First-principles data

When an O vacancy with 2 N in place of 2 O beside it near the interface of amorphous Al2O3 on amorphous SiO2 (depth in a-Al2O3 = 1.2 Å, relative to interface 1) is calculated with DFT-r2SCAN (remark: one site in one model; the glass itself may hold the carrier; includes a wider rearrangement of the stack; the same calculation in HSE06 missed its lab check), the (+1/0) charge transition level above the a-Al2O3 VBM is 0.88 eV.
When Ir on Si's site in beta-Si3N4 (P63/m) (charge -1, spin 1, about Cs symmetry, nucleus: Ir with 5 N at 1.94 to 2.51 Å, part of the defect and with the most spin) is calculated with PBEsol on HSE06 geometries (remark: transition-metal guests' couplings missed their lab check; the ground state is unsure; much of the isotropic part may be the PAW potential's error; the PAW potential made test molecules' isotropic parts too large; the orbital term is left out, and may be large; the isotropic part lacks core polarization), the ¹⁹³Ir isotropic hyperfine coupling constant A_iso is -34.9 MHz.
When Mg on Si's site next to interstitial Na in alpha-quartz SiO2 (P3221) (charge 0, spin 1/2, about C1 symmetry, nucleus: Mg with 4 O at 1.82 to 1.97 Å, part of the defect, 1.97 Å from the atom with the most spin) is calculated with r2SCAN on HSE06 geometries (remark: the isotropic part lacks core polarization), the isotropic hyperfine constant a(²⁵Mg) is 3.46 MHz and the anisotropic ²⁵Mg hyperfine coupling constant b (A∥ = a + 2b) is 0.13 MHz.
We ran DFT (LDA) on perovskite SrZrO3 with 1 Mg for Zr and 2 Ta for Zr in 8 formula units (lowest arrangement found, stress-free, space group P-1, pseudocubic axes a ≤ b ≤ c, single domain at 0 K and fixed strain) (remark: not checked against measurements) and found that its dielectric constant along b between fields of ±1 MV/cm is 37.4, its induced polarization ΔP along b at E = 1 MV/cm is 3.22 μC/cm² and its energy-storage density W at E = 1 MV/cm (E ∥ b) is 1.61 J/cm³.